formula; case; theory; remark; net Pt growth per cycle (400 °C) [atoms/nm²]
MeCpPtMe3 + O2 thermal ALD process for Pt on Pt(111); doses: 10 Pa for 2 s then 100 Pa for 10 s, with 5 s purges; a mean-field microkinetic model on r2SCAN+rVV10//rev-vdW-DF2 (worse than guessing on published processes); "this model missed its lab check; the model has no sink for the precursor's carbon, so any that stays limits growth; self-limited growth"; 2.4